Computed values

Calculations on AuY2S (Cmcm, no. 63) with r2SCAN, harmonic yield a lowest zone-center optical phonon frequency from r2SCAN (imaginary modes shown as negative) of 44 1/cm, a maximum Γ-point phonon frequency ω_max (r²SCAN, no non-analytic term correction) of 293 1/cm, a lowest r2SCAN phonon frequency at zone-boundary points q = G/2 (negative if imaginary) of 23 1/cm, a frequency of the leading phonon instability in r²SCAN (negative, 0 if no mode is unstable) of 0 1/cm, a highest lattice vibrational frequency from the r2SCAN meta-GGA of 293 1/cm and a first moment of the normalized r2SCAN phonon density of states of 148 1/cm.
With r2SCAN, harmonic, we obtain for Zn2BaO3 (Cmc2_1, no. 36) a lowest zone-center optical phonon frequency from r2SCAN (imaginary modes shown as negative) of 63 1/cm, a maximum Γ-point phonon frequency ω_max (r²SCAN, no non-analytic term correction) of 580 1/cm, a lowest r2SCAN phonon frequency at zone-boundary points q = G/2 (negative if imaginary) of -16 1/cm, a frequency of the leading phonon instability in r²SCAN (negative, 0 if no mode is unstable) of -16 1/cm and a highest lattice vibrational frequency from the r2SCAN meta-GGA of 588 1/cm.
Calculations on Sb2Te2S (R-3m, no. 166) with r2SCAN+rVV10, harmonic yield a lowest zone-center optical phonon frequency from r2SCAN (imaginary modes shown as negative) of 42 1/cm, a maximum Γ-point phonon frequency ω_max (r²SCAN, no non-analytic term correction) of 208 1/cm, a lowest r2SCAN phonon frequency at zone-boundary points q = G/2 (negative if imaginary) of 16 1/cm, a frequency of the leading phonon instability in r²SCAN (negative, 0 if no mode is unstable) of 0 1/cm, a highest lattice vibrational frequency from the r2SCAN meta-GGA of 235 1/cm and a first moment of the normalized r2SCAN phonon density of states of 106 1/cm.
Calculations on Sc2CaH7 (I4/mmm, no. 139) with r2SCAN, harmonic yield a lowest zone-center optical phonon frequency from r2SCAN (imaginary modes shown as negative) of 111 1/cm, a maximum Γ-point phonon frequency ω_max (r²SCAN, no non-analytic term correction) of 1383 1/cm, a lowest r2SCAN phonon frequency at zone-boundary points q = G/2 (negative if imaginary) of -165 1/cm, a frequency of the leading phonon instability in r²SCAN (negative, 0 if no mode is unstable) of -165 1/cm and a highest lattice vibrational frequency from the r2SCAN meta-GGA of 1476 1/cm.
With harmonic phonons (r2SCAN+rVV10, with PBEsol+U's Born charges), we obtain for Cr2MgS4 (Fd-3m, no. 227) a lowest zone-center optical phonon frequency from r2SCAN (imaginary modes shown as negative) of 130 1/cm, a maximum Γ-point phonon frequency ω_max (r²SCAN, no non-analytic term correction) of 389 1/cm, a lowest r2SCAN phonon frequency at zone-boundary points q = G/2 (negative if imaginary) of 69 1/cm, a frequency of the leading phonon instability in r²SCAN (negative, 0 if no mode is unstable) of 0 1/cm, a highest lattice vibrational frequency from the r2SCAN meta-GGA of 419 1/cm and a first moment of the normalized r2SCAN phonon density of states of 261 1/cm.
With r2SCAN, harmonic, we obtain for KRbSiO3 (Ama2, no. 40) a lowest zone-center optical phonon frequency from r2SCAN (imaginary modes shown as negative) of 67 1/cm, a maximum Γ-point phonon frequency ω_max (r²SCAN, no non-analytic term correction) of 1021 1/cm, a lowest r2SCAN phonon frequency at zone-boundary points q = G/2 (negative if imaginary) of -46 1/cm, a frequency of the leading phonon instability in r²SCAN (negative, 0 if no mode is unstable) of -46 1/cm and a highest lattice vibrational frequency from the r2SCAN meta-GGA of 1086 1/cm.
Calculations on Ni3CuO6 (P-1, no. 2) with r2SCAN, harmonic yield a lowest zone-center optical phonon frequency from r2SCAN (imaginary modes shown as negative) of -532 1/cm, a maximum Γ-point phonon frequency ω_max (r²SCAN, no non-analytic term correction) of 618 1/cm, a lowest r2SCAN phonon frequency at zone-boundary points q = G/2 (negative if imaginary) of -379 1/cm, a frequency of the leading phonon instability in r²SCAN (negative, 0 if no mode is unstable) of -532 1/cm and a highest lattice vibrational frequency from the r2SCAN meta-GGA of 633 1/cm.
With r2SCAN, harmonic, we obtain for GaCuHf (P6_3/mmc, no. 194) a lowest zone-center optical phonon frequency from r2SCAN (imaginary modes shown as negative) of -113 1/cm, a maximum Γ-point phonon frequency ω_max (r²SCAN, no non-analytic term correction) of 257 1/cm, a lowest r2SCAN phonon frequency at zone-boundary points q = G/2 (negative if imaginary) of -62 1/cm, a frequency of the leading phonon instability in r²SCAN (negative, 0 if no mode is unstable) of -113 1/cm and a highest lattice vibrational frequency from the r2SCAN meta-GGA of 266 1/cm.